cesium rubidium strontium antimonide (Cs₃RbSr₄Sb₄) (#107); HSE; transverse wave speed c_T in a polycrystalline solid 1.370 km s⁻¹; θ_D from elastic constants 125.5 K
AlGa₃S₂Se₄ (#1); PET-MAD-S 1.6 (machine-learned potential); transverse wave speed c_T in a polycrystalline solid 2.289 km s⁻¹; θ_D from elastic constants 260.5 K